First-principles data

formula & symmetry & theory & mean La-site bond distance (CN = 8) [Å] \\
\hline
lanthanum tantalum oxide LaTaO4 & C2/c & GGA-PBEsol & 2.489 \\
lanthanum niobium oxide LaNbO4 & P2/c & GGA-PBE & 2.519 \\